DFT results

crystal	symmetry	system	method	remark	result
bare (0001) face of ruthenium	-	reaction [C4H9S]* + Ru(EtCp)2 → EtCp* + [C4H9S]Ru(EtCp) (Ru(EtCp)2 = bis(ethylcyclopentadienyl)ruthenium) at a full inhibitor layer of butanethiol (bound by BuSH → C4H9S* + ½ H2; 5.7 per nm²), 1.57 nm² surface unit cell	r2SCAN+rVV10	not checked against measurements; from a constrained structure, not a true saddle	saddle-point energy relative to the isolated reactants 7.88 eV; activation energy from the adsorbed state 8.46 eV
wurtzite beryllium oxide	P6<sub>3</sub>mc	Si at the Be position (SiBe), defects of charge +2 at 1×10²⁰ cm⁻³, no scattering by free electrons or holes, mean over crystal directions	r2SCAN + T-matrix and Boltzmann transport	this method missed its lab check on dopants that give free carriers; the defect's scattering is probably a little low	κ<sub>ph</sub> at 300 K for a 20 nm phonon-boundary scattering length 43.0 W/m·K; κ<sub>ph</sub> at 300 K for a 100 nm phonon-boundary scattering length 92.1 W/m·K; κ<sub>ph</sub> at 300 K for a 1000 nm phonon-boundary scattering length 151 W/m·K
rutile TiO2 with 2 Al for Ti and 1 O vacancy in 8 formula units	-	lowest arrangement found, (110) film strained 50% of the way to the lattice of RuO2, space group Cm, the ideal rutile cell's axes a ≤ b	r2SCAN+rVV10	not checked against measurements; undoped rutile TiO2 comes out much too soft; includes local shifts around the defects	site-averaged Ti polar displacement δ<sub>a</sub> 0.037 angstrom; mean Ti polar displacement ⟨u<sub>b</sub>⟩ 0.037 angstrom; average polar displacement of Ti along c 0.063 angstrom; P<sub>ionic</sub> from formal oxidation states 13.7 μC cm⁻²
gas-phase dissociative electron attachment e⁻ + GaBr3(OMe2) → GaBr2(OMe2) + Br⁻	-	-	r2SCAN-D4//ωB97X-D3(BJ)	not checked against measurements	0 K thermochemical threshold energy 0.39 eV
SiMe3(NEt2) adsorbed on amorphous SiO2 with 4.1 Si-CH3 per nm²	-	molecular adsorption, coverage 0.69 nm⁻²	ωB97M-V//r2SCAN+rVV10	not checked against measurements; one small patch, and a learned potential made the glass	binding energy to the surface (negative if bound) -0.72 eV
the gas-phase reaction HfCp2(OMe)2 → HfCp2(OMe) + OMe	-	-	PBE0-D3(BJ)	-	initial-state Hf-O bond length for the ligand that is lost 1.953 angstrom; total Wiberg-Mayer bond order to the dissociating ligand 0.93; relaxed force constant of the bond that breaks 239 N/m; Σq_Bader over the atoms of the leaving ligand, reactant state -0.67 e; electronic dissociation energy to unrelaxed fragments 460 kJ/mol
bare, unpassivated NiSi(010) (space group No. 62, Pnma setting, b shortest)	-	surface Si atom (bonded to 3 Ni, and to O and Ru of the adsorbate; 0.2 Å above the adsorbate-free surface's top heavy atom) beside reacted RuO4 (split into O3Ru (on Ni and Si) and O (on Si)), adsorbed at a surface density of 0.89 × 10¹⁴ per cm²	r2SCAN ΔSCF on r2SCAN+rVV10 geometries	its lab check passed, but had no case like this; the thin slab distorts; the surface is metastable, as it has a lower form; other products may be lower	Fermi-referenced Si 2p3/2 XPS binding energy calibrated to a single measured peak 100.08 eV; Si 2p3/2 binding energy shift relative to the substrate peak 0.52 eV; initial-state contribution to the Si 2p3/2 core-level shift relative to the substrate peak 0.37 eV; Si 2p3/2 XPS shift due to final-state effects, measured from the substrate's own peak 0.15 eV
the gas-phase dissociation SiH2=NH → SiH2 + NH	-	parent molecule: silanimine	r2SCAN-D4//ωB97X-D3(BJ)	not checked against measurements	energy required to break the bond at T = 0 K 4.71 eV
isolated neutral Mg–Cd atom pair	-	spin-polarized (unrestricted), lowest state found	scalar-relativistic r2SCAN	spin-contaminated, so the true ground state's may differ	excess of α over β electrons at an interatomic distance of 1 Å 2
W(110) (clean surface)	-	ordered monolayer of the thiol C11H24OS (R-SH → RS* + ½ H2, R = 11-hydroxyundecyl)	optB88-vdW on rev-vdW-DF2 geometries	not checked against measurements; a small difference, which magnifies errors	reaction energy ΔE<sub>r</sub> per molecule inserted into the monolayer (from 3.54 to 4.04 molecules/nm², negative if downhill) -3.2 eV; reaction energy ΔE<sub>r</sub> per molecule inserted into the monolayer (from 4.04 to 4.72 molecules/nm², negative if downhill) -3.5 eV
gas-phase reaction W(NtBu)2H2 → W(NtBu)2H + H	-	-	ωB97M(2)//PBE0-D3(BJ)	not checked against measurements	BDE_298 342.6 kJ/mol
the gas-phase dissociation iBu⁺ (rearranged) → CH3CH(CH)CH3 + H⁺	-	parent molecule: isobutyl radical	ωB97M-V//ωB97X-D3(BJ)	not checked against measurements	energy change on dissociation at 0 K 11.71 eV
pristine TiN(100)	-	reaction MoCl5 → MoCl4* + Cl* at a full inhibitor layer of butanal (bound by butanal → C4H7O* + ½ H2; 5.6 per nm²), less one molecule per cell,, lateral cell area 1.78 nm², under 10 Pa of gas	transition-state theory on optB88-vdW//r2SCAN+rVV10	not checked against measurements; from a constrained structure, not a true saddle; its electronic state is in doubt; the adsorbed precursor is ionized, so this holds only at about one per cell; with estimated vibrations	log k (base 10, k in s⁻¹) for the surface reaction from the adsorbed state at 400 °C 6.8
gas-phase dissociative ionization e⁻ + Ga(MeCp)Me → GaMe + MeCp⁺ + 2 e⁻	-	-	B2GP-PLYP-D3(BJ)//ωB97X-D3(BJ)	not checked against measurements; a ground state's spin is unsure	0 K thermochemical threshold energy 9.15 eV
gas-phase electron-impact dissociative ionization e + ScCl<sub>3</sub>(NH<sub>3</sub>) → ScCl<sub>3</sub>⁺ + NH<sub>3</sub> + 2e	-	-	PBE0-D3(BJ)//ωB97X-D3(BJ)	not checked against measurements	0 K thermochemical threshold energy 12.29 eV
MFM capacitor at 0 V (ferroelectric: Pca21 Hf<sub>0.5</sub>Zr<sub>0.5</sub>O<sub>2</sub> (111), both electrodes: Mo (111))	-	6 cation layers, ordered cation arrangement, mismatch taken up by straining the bcc Mo, abrupt interfaces, no domain walls, P = 0 taken at cubic fluorite	r2SCAN+rVV10	not checked against measurements	average out-of-plane polar off-centering of cations relative to anions in the bulk 0.17 angstrom